Calculated properties

Q: What does r2SCAN+rVV10 give for Pca2₁ HfO2 with 3.12% Ca on cation sites, compensated by vacancies on 1.56% of O sites ((111)-oriented film at -2% epitaxial strain, biaxial, one Hf31CaO63 special quasirandom structure, uniform switching through the t-phase) (remark: the tetragonal structure is no minimum here, so the path may pass by others)?
A: The mean displacement of the anion sublattice relative to the cation sublattice is 0.557 Å and the path-averaged Z* per anion is -1.96 e.

Task: estimate the r2SCAN+rVV10 result for polar orthorhombic (Pca21) HfO2 with Al on 6.25% of the cation sites and compensating vacancies on 1.56% of the O sites, with the dopants filling adjacent cation planes in turn, normal to the polar phase's c axis (stress-free, Hf30Al2O63 cell, uniform polarization reversal with the polar and spacer layers swapping roles).
Answer: mean displacement of the anion sublattice relative to the cation sublattice 0.511 Å and path-averaged Z* per anion -1.93 e

Task: estimate the r2SCAN+rVV10 result for wurtzite-structure Ga0.75Sc0.25N with 12.5% of its cation sites occupied by Lu (zero external stress, single Ga30Sc12Lu6N48 SQS cell, concerted ferroelectric switching via layered hexagonal geometry).
Answer: mean displacement of the anion sublattice relative to the cation sublattice 1.126 Å and path-averaged Z* per anion -3.04 e

Task: estimate the r2SCAN+rVV10 result for polar orthorhombic (Pca21) HfO2 with Ce on 12.5% of the cation sites, with the dopants filling adjacent cation planes in turn, normal to the polar phase's a axis (stress-free, Hf28Ce4O64 cell, uniform polarization reversal through the tetragonal structure) (remark: the tetragonal structure is no minimum here, so the path may pass by others).
Answer: mean displacement of the anion sublattice relative to the cation sublattice 0.564 Å and path-averaged Z* per anion -1.92 e

Q: What does r2SCAN+rVV10 give for polar orthorhombic (Pca21) ZrO2 with Si on 3.12% of the cation sites and uncompensated vacancies on 1.56% of the O sites (stress-free, one quasi-random Zr31SiO63 cell, uniform polarization reversal with oxygen crossing the cation planes, through Pbcm)?
A: The mean displacement of the anion sublattice relative to the cation sublattice is 0.738 Å and the path-averaged Z* per anion is -2.04 e.

Q: What does r2SCAN+rVV10 give for o-Hf0.5Zr0.5O2 (Pca2₁, polar) ((111)-oriented film at -3% epitaxial strain, biaxial, one Hf16Zr16O64 special quasirandom structure, uniform switching through the t-phase) (remark: the tetragonal structure is distorted)?
A: The mean displacement of the anion sublattice relative to the cation sublattice is 0.614 Å and the path-averaged Z* per anion is -1.97 e.

Q: What does r2SCAN+rVV10 give for wurtzite AlN with substitutional Be (4.17% of cations) and substitutional O (4.17% of anions) (zero external stress, single Al46Be2N46O2 SQS cell, concerted ferroelectric switching via layered hexagonal geometry)?
A: The mean displacement of the anion sublattice relative to the cation sublattice is 1.182 Å and the path-averaged Z* per anion is -2.92 e.

Task: estimate the r2SCAN+rVV10 result for ZrO2 in the polar orthorhombic Pca2_1 structure with Ce replacing 6.25% of the cations, the dopants filling adjacent (001) cation planes of the polar phase in turn (Zr30Ce2O64 simulation cell under stress-free conditions, homogeneous 180° switching through the Pbcm structure with oxygen crossing the metal-atom planes).
Answer: mean displacement of the anion sublattice relative to the cation sublattice 0.721 Å and path-averaged Z* per anion -2.03 e

Task: estimate the r2SCAN+rVV10 result for Pca2₁ Hf0.5Zr0.5O2 with 6.25% Al on cation sites, compensated by vacancies on 1.56% of O sites (zero stress, single Hf15Zr15Al2O63 SQS, homogeneous polarization switching via the tetragonal phase) (remark: the tetragonal structure is distorted).
Answer: mean displacement of the anion sublattice relative to the cation sublattice 0.463 Å and path-averaged Z* per anion -1.96 e

Q: What does r2SCAN+rVV10 give for wurtzite-structure AlN with 8.33% of its cation sites occupied by Dy (zero external stress, single Al44Dy4N48 SQS cell, concerted ferroelectric switching via layered hexagonal geometry)?
A: The mean displacement of the anion sublattice relative to the cation sublattice is 1.165 Å and the path-averaged Z* per anion is -2.98 e.

Q: What does r2SCAN+rVV10 give for polar orthorhombic (Pca21) HfO2 with Ce on 25% of the cation sites (zero stress, single Hf24Ce8O64 SQS, homogeneous polarization switching via the tetragonal phase) (remark: the tetragonal structure is distorted)?
A: The mean displacement of the anion sublattice relative to the cation sublattice is 0.474 Å and the path-averaged Z* per anion is -1.92 e.

Task: estimate the r2SCAN+rVV10 result for wurtzite ZnO with Cd on 8.33% of the cation sites (stress-free, one quasi-random Zn44Cd4O48 cell, uniform polarization reversal through the layered hexagonal structure).
Answer: mean displacement of the anion sublattice relative to the cation sublattice 1.251 Å and path-averaged Z* per anion -2.00 e

Q: What does r2SCAN+rVV10 give for polar orthorhombic (Pca21) HfO2 ((011) film at 0% biaxial strain, uniform polarization reversal with the polar and spacer layers swapping roles)?
A: The mean displacement of the anion sublattice relative to the cation sublattice is 0.572 Å and the path-averaged Z* per anion is -1.95 e.

Task: estimate the r2SCAN+rVV10 result for Pca2_1 Hf0.5Zr0.5O2:(Y,Sc) with 3.12% Y and 3.12% Sc on the cation sublattice and 1.56% charge-compensating V_O on the O sublattice (zero external stress, one special quasi-random Hf15Zr15YScO63 cell, domain-wall-free switching with interchange of the spacer and polar layers).
Answer: mean displacement of the anion sublattice relative to the cation sublattice 0.547 Å and path-averaged Z* per anion -1.96 e

Q: What does r2SCAN+rVV10 give for Pca2₁ Hf0.5Zr0.5O2 with 3.12% Ca on cation sites, compensated by vacancies on 1.56% of O sites ((001) thin film, in-plane biaxial strain +1%, one Zr16Hf15CaO63 quasirandom supercell, homogeneous ferroelectric switching along the Pbcm path in which O²⁻ penetrates the cation planes)?
A: The mean displacement of the anion sublattice relative to the cation sublattice is 0.710 Å and the path-averaged Z* per anion is -2.04 e.

Task: estimate the r2SCAN+rVV10 result for Pca2₁ ZrO2 with 3.12% Mg on cation sites, compensated by vacancies on 1.56% of O sites ((001) thin film, in-plane biaxial strain 0%, one Zr31MgO63 quasirandom supercell, homogeneous ferroelectric switching along the Pbcm path in which O²⁻ penetrates the cation planes).
Answer: mean displacement of the anion sublattice relative to the cation sublattice 0.706 Å and path-averaged Z* per anion -1.99 e

Task: estimate the r2SCAN+rVV10 result for polar orthorhombic (Pca21) Hf0.5Zr0.5O2 with Gd on 12.5% of the cation sites and Ta on 12.5% of the cation sites (stress-free, one quasi-random Hf12Zr12Gd4Ta4O64 cell, uniform polarization reversal with oxygen crossing the cation planes, through Pbcm).
Answer: mean displacement of the anion sublattice relative to the cation sublattice 0.702 Å and path-averaged Z* per anion -2.03 e

Q: What does r2SCAN+rVV10 give for polar o-ZrO2 co-doped with cation-site Ga (6.25%) and anion-site F (3.12%) (zero stress, single Zr30Ga2O62F2 SQS, homogeneous polarization switching via the tetragonal phase)?
A: The mean displacement of the anion sublattice relative to the cation sublattice is 0.501 Å and the path-averaged Z* per anion is -1.89 e.

Task: estimate the r2SCAN+rVV10 result for O-deficient orthorhombic Pca2_1 Hf0.5Zr0.5O2 with uncompensated vacancies on 3.12% of the O sites (zero external stress, one special quasi-random Hf16Zr16O62 cell, domain-wall-free switching with interchange of the spacer and polar layers).
Answer: mean displacement of the anion sublattice relative to the cation sublattice 0.584 Å and path-averaged Z* per anion -2.02 e

Task: estimate the r2SCAN+rVV10 result for polar orthorhombic (Pca21) Hf0.5Zr0.5O2 with Mo on 12.5% of the cation sites and compensating vacancies on 6.25% of the cation sites (stress-free, one quasi-random Zr14Hf12Mo4O64 cell, uniform polarization reversal through the tetragonal structure) (remark: the tetragonal structure is distorted).
Answer: mean displacement of the anion sublattice relative to the cation sublattice 0.399 Å and path-averaged Z* per anion -1.90 e

Task: estimate the r2SCAN+rVV10 result for HfO2 in the polar orthorhombic Pca2_1 structure with Zr replacing 25% of the cations, the dopants filling adjacent (001) cation planes of the polar phase in turn (Hf24Zr8O64 cell relaxed to zero stress, spatially uniform P reversal passing through the tetragonal configuration).
Answer: mean displacement of the anion sublattice relative to the cation sublattice 0.572 Å and path-averaged Z* per anion -1.95 e

Q: What does r2SCAN+rVV10 give for Pca2₁ Hf0.5Zr0.5O2 with 6.25% Sc on cation sites, compensated by vacancies on 1.56% of O sites ((111)-oriented film at -1% epitaxial strain, biaxial, one Hf15Zr15Sc2O63 special quasirandom structure, uniform switching through the t-phase)?
A: The mean displacement of the anion sublattice relative to the cation sublattice is 0.556 Å and the path-averaged Z* per anion is -1.96 e.

Q: What does r2SCAN+rVV10 give for Mg/Ta co-substituted wurtzite AlN with cation-site fractions of 8.33% Mg and 4.17% Ta (zero external stress, single Al42Mg4Ta2N48 SQS cell, concerted ferroelectric switching via layered hexagonal geometry)?
A: The mean displacement of the anion sublattice relative to the cation sublattice is 1.167 Å and the path-averaged Z* per anion is -2.97 e.

Task: estimate the r2SCAN+rVV10 result for wurtzite-structure Al0.83Sc0.17N with 8.33% of its cation sites occupied by In (zero external stress, single Al36Sc8In4N48 SQS cell, concerted ferroelectric switching via layered hexagonal geometry).
Answer: mean displacement of the anion sublattice relative to the cation sublattice 1.157 Å and path-averaged Z* per anion -2.99 e